Heusler MgNi2In (Fm-3m): calculated and measured properties

Lattice constant a
- calculated, PBE: 6.191 Å
- calculated, r2SCAN: 6.118 Å
- calculated, PBEsol: 6.098 Å
- lab: 6.167 Å (Cu2MnAl type)